{"compound": "Ge2Si", "space_group": "#156", "system": "-0.75% axial strain in the [11-20] direction", "method": "PET-MAD-S 1.6 (machine-learned potential)", "energy relative to the unstrained cell [meV/atom]": 0.525, "uniaxial stress, positive in tension [GPa]": -0.961}